Simulation summary

the gas-phase dissociative ionization e⁻ + SiH2(SiMe3) → SiH(SiMe3) + H⁺ + 2 e⁻ | CCSD(T)//ωB97X-D3(BJ) (remark: not checked against measurements) | 0 K thermochemical limit for the reaction: 16.71 eV
electron-induced heterolytic dissociation SiF(NH3) → SiF⁻ + NH3⁺ in the gas phase | ωB97M-V//ωB97X-D3(BJ) (remark: not checked against measurements) | 0 K thermochemical limit for the reaction: 10.11 eV